Computed values

According to r2SCAN+rVV10, against HSE06's band edges, a Cd_i center in WZ indium phosphide has a donor transition level below the conduction band minimum of 0.26 eV and a deepest defect level measured from the nearest band edge of 0.66 eV.
According to r2SCAN+rVV10, against HSE06's band edges, a Fe_N center in C5H4O2N4 (P-1) has a donor transition level below the conduction band minimum of 2.62 eV, an acceptor ionization energy ΔE_A from the valence band edge of 2.85 eV and a deepest defect level measured from the nearest band edge of 0.53 eV.
At the r2SCAN, against HSE06's band edges level, a Pd_i center in ordered In1.5Ga0.5O3 (Ia-3) shows a donor transition level below the conduction band minimum of 0.46 eV and a deepest defect level measured from the nearest band edge of 1.12 eV.
According to r2SCAN, against HSE06's band edges, a Mn_Mg center in double perovskite Ba2MgTeO6 has a donor transition level below the conduction band minimum of 2.27 eV and a deepest defect level measured from the nearest band edge of 1.67 eV.
At the r2SCAN, against HSE06's band edges level, a Sb_Zr center in monoclinic zirconia shows a donor transition level below the conduction band minimum of 2.04 eV and an acceptor ionization energy ΔE_A from the valence band edge of 3.17 eV.
According to a hydrogen-like model (on r2SCAN's band mass), a Cu_i center in ordered In1.5Al0.5O3 (R-3) (remark: a hydrogen-like estimate) has a donor transition level below the conduction band minimum of 0.03 eV.
According to r2SCAN, against HSE06's band edges, a Cu_Mg center in Ca2MgO3 (P-3m1) has a donor transition level below the conduction band minimum of 4.17 eV, an acceptor ionization energy ΔE_A from the valence band edge of 3.02 eV and a deepest defect level measured from the nearest band edge of 2.71 eV.
At the r2SCAN, against HSE06's band edges level, an As_S center in In4GeS4 (Pa-3) shows a donor transition level below the conduction band minimum of 0.89 eV, an acceptor ionization energy ΔE_A from the valence band edge of 1.40 eV and a deepest defect level measured from the nearest band edge of 0.89 eV.